Simulation summary

According to r²SCAN, Sr2ZrNbO6 (P4/mmm) has a η of the EFG at Nb of 0.00, an abs(C_Q) for Nb of 32.5 MHz and a highest-frequency Nb NQR line of 5.42 MHz.
At the r²SCAN level, ScAsO3 (C2/c) shows a bulk modulus K of 83 GPa.
At the r²SCAN level, HfTi2Ni3PdAs4 (Pm) shows an unscreened plasma frequency of 0.92 eV, a Fermi-surface rms average of v_F of 1.69 ×10⁵ m/s, a ρ_0λ product of 105 ×10⁻¹⁶ Ω m², a smallest intraband plasma frequency of 0.67 eV, a largest principal plasma frequency of 1.11 eV and a figure of merit ρλ along the optimal transport axis of 67.5 ×10⁻¹⁶ Ω m².
At the r²SCAN level, Fe5Co2 (I4/mmm) shows a logarithmic derivative of the magnetic moment with respect to volume of 0.45 and a B of 194 GPa.
At the HSE level, Na4PaHf3S8 (R-3m) shows a calculated bandgap of 0.0 eV.
According to r2SCAN+U+rVV10, Cs2WSCl5 (I4mm) has an unsigned on-site spin magnetic moment (W, w/ SOC) of 0.65 Bohr magnetons.
At the r²SCAN level, Ba2RhIn (Amm2) shows a 400–700 nm absorption cross section per volume of a sphere in water in the small-particle limit of 24 μm²/μm³ and a 700–1350 nm absorption cross section per volume of a sphere in water in the small-particle limit of 6.5 μm²/μm³.
According to r²SCAN, YPd2Al (R-3m) has an unscreened Drude plasma frequency ħω_p of 6.26 eV, an unscreened plasma energy (minimum over polarisation directions) of 4.62 eV, a ħω of the lowest plasmon of 12.01 eV, a plasmonic quality factor −ε_1/ε_2 at 633 nm of 0.37, a solar-weighted absorptance of an optically thick sample of 34 % and a T_lum (film thickness 10 nm) of 42 %.
According to r²SCAN, HfNbV4 (F-43m) has a heat of formation of 0.0 eV atom⁻¹.
According to r2SCAN+rVV10 shifted to the HSE06 gap, Ba2CeThP4 (P2/m) has a real part of the refractive index for E ∥ b at 589 nm of 2.77, an index of refraction at 589 nm along a principal axis tilted 3° from a of 2.85 and a refractive index at 589 nm for light polarized nearly perpendicular to the ab plane of 2.90.
According to r2SCAN+rVV10, NaLi2BiBr6 (R3) has a Li–Br nearest-neighbor distance of 2.65 Å, a Bi–Br nearest-neighbor distance of 2.85 Å and a Na–Br nearest-neighbor distance of 2.88 Å.
At the r²SCAN level, Sr2InRhO6 (Fm-3m) shows an average Bader volume of Sr of 16.7 Å^3, an average Bader volume of In of 10.3 Å^3, an average Bader volume of Rh of 9.7 Å^3 and an average Bader volume of O of 12.9 Å^3.